Q: What does PBEsol give for GaN (wurtzite), Sc content 8.33% of cation sites ((0001) film at +1% biaxial strain, one quasi-random Ga44Sc4N48 cell, uniform polarization reversal through the layered hexagonal structure)?
A: The ferroelectric polarization Ps along c, half of the total reversal 2P_s is 126.1 μC/cm2.

Q: What does PBEsol give for wurtzite Al0.83Sc0.17N with Y on 8.33% of the cation sites (stress-free, one quasi-random Al36Sc8Y4N48 cell, uniform polarization reversal through the layered hexagonal structure)?
A: The ferroelectric polarization Ps along c, half of the total reversal 2P_s is 113.5 μC/cm2.

Q: What does r2SCAN+rVV10 give for yttrium-doped wurtzite Zn0.67Mg0.33O (4.17% of the cation sites) with 2.08% compensating cation vacancies (stress-free, one quasi-random Zn29Mg16Y2O48 cell, uniform polarization reversal through the layered hexagonal structure)?
A: The ferroelectric polarization Ps along c, half of the total reversal 2P_s is 72.3 μC/cm2, the mean displacement of the anion sublattice relative to the cation sublattice is 1.065 Å and the mean effective charge of an anion over its switching displacement is -2.01 e.

Q: What does r2SCAN+rVV10 give for wurtzite GaN with Sc on 50% of the cation sites, with the dopants filling adjacent basal planes in turn (stress-free, Ga24Sc24N48 cell, uniform polarization reversal through the layered hexagonal structure)?
A: The ferroelectric polarization Ps along c, half of the total reversal 2P_s is 114.5 μC/cm2, the mean displacement of the anion sublattice relative to the cation sublattice is 1.238 Å and the mean effective charge of an anion over its switching displacement is -2.95 e.